Crystal  System  Theory  Remark  Result
Ru/o-Hf0.5Zr0.5O2/Ru stack in short circuit ((111)-oriented Pca2_1 film, (0001)-oriented metal)  6 cation planes thick, ordered alloy, hcp Ru strained to fit the film, abrupt single-domain model, polarization counted from cubic fluorite, with Ge in place of all the outermost cations at its top interface, polarized toward the top interface  HSE06 band edges on the r²SCAN+rVV10 line-up  this method missed its lab check; the film became distorted at an interface  electron barrier Φe at the interface with negative bound polarization charge 2.25 eV; electron Schottky barrier height with polarization pointing toward the interface 2.72 eV; depth of the valence-band maximum below the electrode Fermi level (P away from the interface) 3.48 eV; hole Schottky barrier height with polarization pointing toward the interface 3.01 eV
Zr/GaN(10-10) (single adatom, bare surface)  -  transition-state theory on rev-vdW-DF2 with r²SCAN+rVV10's prefactor  the same calculation in r2SCAN+rVV10 missed its lab check on barriers; the adatom is metastable, as it's lower once it enters or rearranges the surface; assumes that the spin changes freely along the path  rate constant k_hop(25 °C) per path, second easiest direction 1.7e-54 s⁻¹; rate constant k_hop(100 °C) per path, second easiest direction 4.7e-41 s⁻¹; rate constant k_hop(250 °C) per path, second easiest direction 9.8e-26 s⁻¹; rate constant k_hop(400 °C) per path, second easiest direction 3.1e-17 s⁻¹
wurtzite aluminium nitride  Be-for-Al substitution paired with a missing N atom (Be_Al–v_N), net magnetization 0 μB (q = +2), 1 μB (q = +1)  HISS  this method missed its lab check  E(2+/1+) - E_VBM 2.10 eV; E_CBM - E(2+/1+) 4.52 eV
clean Cu(111)  C atom (in C8H24N4Ta; bonded to 3 H and N; one of 8 alike) of the adsorbed product of the step Ta(NMe2)5 → Ta(NMe2)4* + NMe2*, surface concentration Γ = 1.14 nm⁻²  r²SCAN on r²SCAN+rVV10 geometries  the product may have lower forms; the hole is probably overscreened in this small cell  Bader charge on C in the core-hole state, including the charge of the hole -0.78 e; increase in the adsorbate's Bader electron population with the core hole (an overestimate of the charge transfer) 0.63